Simulation summary

MACE-MPA-0 (machine-learned potential) gives the (100) surface plane of BaSrHfZrO₆ [I4̄] (11.7 Å film) a surface energy per unit area of 1.07 J/m^2. PBE gives the (001) surface of CoPtSi2 [P21] (4.8 Å film) a surface energy per unit area of 0.75 J/m^2.